First-principles data

ordered Rb0.5K0.5Te (No. 194) was studied in r²SCAN+rVV10, where its Debye velocity vD equals 1.51 km/s, its maximum sound velocity over all directions equals 2.66 km/s, its slowest speed of sound in any crystal direction equals 1.14 km/s, its polycrystalline specific acoustic impedance ρv_L equals 9.1 MRayl and its minimum lattice thermal conductivity at 300 K (Cahill model) equals 0.23 W/(m K).
Within r²SCAN, Ce2N2S (P-3m1) is found to have a Debye velocity vD of 3.49 km/s, a maximum sound velocity over all directions of 5.83 km/s, a slowest speed of sound in any crystal direction of 2.90 km/s, a polycrystalline specific acoustic impedance ρv_L of 36.1 MRayl and a minimum lattice thermal conductivity at 300 K (Cahill model) of 0.87 W/(m K).
Ba7Sr (Im-3m) was studied in r²SCAN (remark: metallic, and in good metals electrons carry most of the heat), where its Debye velocity vD equals 1.44 km/s, its maximum sound velocity over all directions equals 2.49 km/s, its slowest speed of sound in any crystal direction equals 0.96 km/s, its polycrystalline specific acoustic impedance ρv_L equals 7.6 MRayl and its minimum lattice thermal conductivity at 300 K (Cahill model) equals 0.17 W/(m K).
Within r²SCAN, YbTiN2 (No. 166) (remark: metallic, and in good metals electrons carry most of the heat) is found to have a Debye velocity vD of 4.63 km/s, a maximum sound velocity over all directions of 6.99 km/s, a slowest speed of sound in any crystal direction of 4.10 km/s, a polycrystalline specific acoustic impedance ρv_L of 63.1 MRayl and a minimum lattice thermal conductivity at 300 K (Cahill model) of 1.35 W/(m K).
Within r²SCAN, 3R-copper indium oxide is found to have a Debye velocity vD of 2.72 km/s, a maximum sound velocity over all directions of 7.39 km/s, a slowest speed of sound in any crystal direction of 1.71 km/s, a polycrystalline specific acoustic impedance ρv_L of 35.1 MRayl and a minimum lattice thermal conductivity at 300 K (Cahill model) of 0.90 W/(m K).
Within r²SCAN+rVV10, NaAuSe (No. 62) is found to have a Debye velocity vD of 1.18 km/s, a maximum sound velocity over all directions of 2.60 km/s, a slowest speed of sound in any crystal direction of 0.71 km/s, a polycrystalline specific acoustic impedance ρv_L of 15.1 MRayl and a minimum lattice thermal conductivity at 300 K (Cahill model) of 0.29 W/(m K).
Within r²SCAN, K2UO4 (potassium uranate) (No. 55) is found to have a Debye velocity vD of 2.49 km/s, a maximum sound velocity over all directions of 6.48 km/s, a slowest speed of sound in any crystal direction of 1.79 km/s, a polycrystalline specific acoustic impedance ρv_L of 22.1 MRayl and a minimum lattice thermal conductivity at 300 K (Cahill model) of 0.69 W/(m K).